| Compound | Symmetry | Case | Theory | Remark | Result |
|---|---|---|---|---|---|
| Mg₃CdZn₂Te₆ | P3m1 | - | PBEsol | - | formation enthalpy -0.6 eV atom⁻¹ |
| Mg₂STe | P4/mmm | - | HSE06@PBE | - | calculated Eg^dir 2.048 eV |
| LaVTaO6 | P312 | - | PBE | - | net spin moment 0.1 μB/atom |
| Al₆Te₃SeS₂ | - | two-dimensional crystal | LDA | doubtful | electron affinity 4.1 eV |
| Sn5Si3 | P3m1 | - | GFN1-xTB (tight binding) | - | frequency of the lowest Γ-point optical mode (negative values denote imaginary frequencies) 16.91 cm⁻¹ |
| InAl₂P₃ | P3m1 | -1.2% biaxial strain in the (0001) plane | PBE | - | reciprocal of the direction-averaged inverse hole effective mass 0.313 mₑ; strain energy Es 3.325 meV per atom; mean in-plane normal stress in the tension-positive convention -1.978 GPa |
| Pt₂Ni₂SiGe₃ | Pm | +2.4% uniaxial strain along [010] | PBE | - | distance from Si to its farthest first-shell neighbor 2.960 Å; average transverse strain -0.908 % |
| GeSi₅N₈ | Pm | -2% biaxial strain in the (010) plane | rev-vdW-DF2 | - | electron effective mass m* 0.50 mₑ |